Computed values

compound & system & functional & remark & E$_{el}$(quartet) − E$_{el}$(sextet) [eV] \\
\hline
gaseous MnCp(CO)(NCMe)⁺ & sextet, cation of: (acetonitrile)(carbonyl)(cyclopentadienyl)manganese & r2SCAN-D4//ωB97X-D3(BJ) & a ground state's spin is unsure & -0.21 \\